At the r²SCAN level, neutral antisite zirconium on the tantalum sublattice (Zr_Ta) (site 2 of 2) in Ta2Zr3HfN6 (Cm, no. 8) (36 atoms per supercell) shows a DOS within ~0.4 eV of EF of 0.317 states/eV per atom.
According to DFT-LDA, cadmium substituting for gallium (Cd_Ga) (3-fold site) in Ga5InSr3Ba2 (P-6m2, no. 187) (1-in-20 replacement) has a DOS within ~0.4 eV of EF of 0.566 states/eV per atom.
At the HISS level, titanium substituting for scandium (Ti_Sc) in ScSrSb (P4/nmm, no. 129) (1-in-8 replacement) shows a DOS within ~0.4 eV of EF of 0.395 states/eV per atom, a spin polarisation near the Fermi level of -15.00 %, a net spin magnetization integrated over the cell of 3.07 μ_B and a largest local spin magnetic moment μ_spin of 2.023 μ_B.
According to SG4, tungsten diphosphide (Cmc21, no. 36) has a DOS within ~0.4 eV of EF of 0.182 states/eV per atom.